| Crystal | Space group | System | Functional | Remark | Result | measured |
|---|---|---|---|---|---|---|
| zinc blende Si0.5Ge0.5 | - | (110) facet, H-terminated 4.0 Å slab | r2SCAN | - | VBM depth below vacuum 5.2 eV | - |
| Li2PtSb | F-43m | (110) facet, 13.5 Å thick layer | PBE | - | work function 4.0 eV | - |
| PtPdSi2 | Pmc2_1 | - | PBE | - | D(E) averaged from about 0.2 eV below to about 0.2 eV above EF 0.248 states/eV per atom | - |
| CdMnTe2 | Cm | point defect Br_Te (next to 1 Cd and 3 Mn), 1 in every 16 substituted | PBEsol | doubtful | cell spin magnetic moment 0.025 μB; largest single-site spin moment (m_max) 4.065 μB | - |
| ordered Mg0.25Cd0.25Zn0.5Se0.5S0.5 | Cm | - | LDA | - | E_form -0.9 eV/atom | - |
| Sn2Ge2H | - | nanosheet, Cl substitution at the outermost H sites | PBE | - | ⟨dNN⟩ 2.486 Å; z_max − z_min of the atomic positions 16.16 Å; substituent–host NN distance in the slab 2.351 Å | - |
| HfNbCN | R3m | (11-20) surface, 9.6 Å film | PBEsol | doubtful | D(E) averaged from about 0.2 eV below to about 0.2 eV above EF 0.278 states/eV per atom | - |
| NbNiAl2 | I-4m2 | (100) facet, 7.5 Å thick layer | PBEsol | - | work function 4.1 eV | - |
| MoFePtNi | P4mm | (110) facet, 5.7 Å thick layer | PBE | - | surface energy γ 2.4 J m⁻² | - |
| Nb6Si2CN3 | Amm2 | - | PBE | - | cell volume per atom 13 Å³/atom | - |
| W2SeS3 | Cm | - | PBE+D3(BJ) | - | mass density 8.351 g/cc; ⟨dNN⟩ 2.426 Å; unit cell dimension a 12.40 Å; length of lattice vector b 3.188 Å; length of lattice vector c 5.517 Å; β angle of the conventional unit cell 98.39 deg | - |
| Ti4C3N | R-3m | point defect V_N^{×}, 32-atom cell, chemical potentials of the pure elements | r2SCAN | doubtful: it includes the strain energy of another functional's geometry | formation energy 3.2 eV | - |
| andalusite (Al2SiO5) | - | point defect Ge_Al (6-fold site), 1 in every 8 substituted | SCAN | doubtful: it includes the strain energy of another functional's geometry | substitutional energy 6.6 eV | - |
| ZrMo2 Laves phase | - | point defect Hf_Zr, 1 in every 8 substituted | LDA | doubtful: it includes the strain energy of another functional's geometry | substitutional energy -0.1 eV | - |
| wurtzite GaSb | P63mc | - | r2SCAN | - | unit cell dimension a 4.321 Å; length of lattice vector c 7.129 Å; mass density 5.517 g/cc; ⟨dNN⟩ 2.652 Å; shortest interatomic distance 2.652 Å | GaSb (F-43m): density = 5.6137 g/cm³ (single crystal, 298 K) |
| MoO3 | P4/nmm | - | PBE | doubtful | isotropic shear modulus μ (Hill approximation) 54.09 GPa; Young's modulus E in the Hill approximation 129.0 GPa; elastic constant C11 255.7 GPa; elastic constant C12 125.5 GPa; elastic constant C13 43.31 GPa; elastic constant C33 32.92 GPa | - |
| TaSTe | I-4m2 | (001) facet, 5.2 Å thick layer | vdW-DF2 | doubtful: it includes the strain energy of another functional's geometry | surface energy γ 0.2 J m⁻² | - |
| WGe2 | I4/mmm | - | PBE | - | D(E) averaged from about 0.2 eV below to about 0.2 eV above EF 0.272 states/eV per atom; ⟨vF⟩ 4.660 10⁵ m/s | - |
| TaWMo4P6 | Pmm2 | - | vdW-DF-cx | - | D(E) averaged from about 0.4 eV below to about 0.4 eV above EF 0.411 states/eV per atom | - |
| CsICl2 | R-3m | point defect Se_I, 1 in every 8 substituted | PBEsol | - | unit cell dimension a 6.193 Å; length of lattice vector c 12.18 Å; mean dopant-site bond length (CN = 2) 2.402 Å; relative variation of the volume per atom -1.320 % | - |
| CoAl | R-3m | (11-20) facet, 8.0 Å thick layer | PBEsol | - | surface energy γ 2.1 J m⁻² | - |
| Ta2Nb2C3N | P3m1 | - | TPSS | doubtful: it includes the strain energy of another functional's geometry | excess enthalpy over a mechanical mixture of P-6m2 TaNbN2 and P-6m2 TaNbC2 -14.97 meV atom⁻¹ | - |
| SiO2 | - | (10-10)-cut slab, thickness t ≈ 7 Å | PBEsol | - | VBM depth below vacuum 7.4 eV | - |
| PbSiGe2 | R3m | - | PBE | - | softest optical mode frequency at q = 0 (negative if unstable) 46.27 1/cm | - |